## Zn(N3)2 [P2_1/c, #14]
r2SCAN+rVV10 results
nearest-neighbour N–N distance: 1.13 Å
shortest Zn–N distance: 1.97 Å

## CuCr4GeS8 [F-43m]
r2SCAN results
shortest Cu–S distance: 2.30 Å
shortest Ge–S distance: 2.37 Å
shortest Cr–S distance: 2.38 Å

## Na3NbO4 [C2/m, #12]
r2SCAN results
shortest Nb–O distance: 1.88 Å
shortest Na–O distance: 2.27 Å

## Sc5Sb4S [I4/mmm, #139]
r2SCAN results
shortest Sc–S distance: 2.62 Å
shortest Sc–Sb distance: 2.83 Å

## β-Li3VO4
r2SCAN results
shortest V–O distance: 1.71 Å
shortest Li–O distance: 1.94 Å

## cubic antiperovskite Ba3SnO
r2SCAN+rVV10 results
shortest Ba–O distance: 2.72 Å
shortest Ba–Sn distance: 3.84 Å

## MgCoTeO6 [P-31c]
r2SCAN+U results
shortest Co–O distance: 1.87 Å
shortest Te–O distance: 1.92 Å
shortest Mg–O distance: 2.13 Å

## NiGaO3 [P-1]
r2SCAN+U results
shortest Ni–O distance: 1.88 Å
shortest Ga–O distance: 1.89 Å

## NaNiF3 [Pnma]
r2SCAN+U results
shortest Ni–F distance: 2.01 Å
shortest Na–F distance: 2.26 Å

## Sr3V2H2O5 [Immm, #71]
r2SCAN results
shortest V–H distance: 1.83 Å
shortest V–O distance: 1.95 Å
shortest Sr–O distance: 2.49 Å

## half-Heusler LiMgAs
r2SCAN results
shortest Li–As distance: 2.67 Å
shortest Mg–As distance: 2.67 Å

## YBi(AsO4)2 [I-4m2]
r2SCAN results
shortest As–O distance: 1.69 Å
shortest Y–O distance: 2.34 Å
shortest Bi–O distance: 2.37 Å